First-principles data

Compound  Symmetry  Case  Theory  Remark  Result
wurtzite gallium nitride  -  Ge–N defect pair (Ge$_{Ga}$–N$_{i}$), in its lowest form at each charge  r2SCAN  not checked against measurements  relaxation volume in charge state 0 11.3 Å³; rate of change of formation energy with (001) in-plane biaxial tensile strain at charge 0 -234 meV/%; strain derivative of the defect formation energy for uniaxial stress along [100] (tensile strain positive), charge state 0, minimum over defect orientations -115 meV/%; strain sensitivity of the defect formation energy under [100] uniaxial tensile stress, signed maximum over orientations (q = 0) -6 meV/%
HfO2  Pca21  Sr on Hf's site next to Sr on Hf's site, in its lowest form at each charge  HSE06  not checked against measurements  relaxation volume of the defect with charge -2, electron chemical potential at the VBM 29.5 Å³; relaxation volume ΔV$_{rel}$ of the -2 charge state, Fermi energy at the conduction band edge 26.7 Å³; strain derivative of the defect formation energy, dE_f/dε, for biaxial tension in the (001) plane, q = -2, E$_F$ at the VBM -506 meV/%; linear coefficient of E$_f$(ε) for uniaxial stress in the [100] direction, ε > 0 in tension, charge state -2, ε$_F$ at the VBM -76 meV/%
diamond cubic silicon  -  Au–B defect pair (Au$_{Si}$–B$_{Si}$), in its lowest form at each charge  DD-r²SCAN  the spin is unsure  relaxation volume in charge state 0 -15.5 Å³; lower bound over defect orientations of the formation energy change per unit tensile biaxial strain in the (001) plane, defect charge 0 44 meV/%; biaxial strain coefficient of the defect formation energy ((001) plane, tensile positive), highest value over all orientations, charge state 0 277 meV/%; strain derivative of the defect formation energy for uniaxial stress along [110] (tensile strain positive), charge state 0, minimum over defect orientations -10 meV/%; strain sensitivity of the defect formation energy under [110] uniaxial tensile stress, signed maximum over orientations (q = 0) 139 meV/%
niobium trialuminide (NbAl$_3$)  I4/mmm  bound P–vacancy pair, with the vacancy on the Al site,, the lowest of the inequivalent Al sites, P next to 8 Al and 4 Nb  r2SCAN  rough, from a coarse k-mesh  trace of the relaxation volume tensor -4.4 Å³